Calculated properties

Within DFT (r2SCAN), antimony dissolved at low concentration in Co3NiSi4 [R3] is found to have a binding energy of the antimony–vacancy complex of 0.59 eV.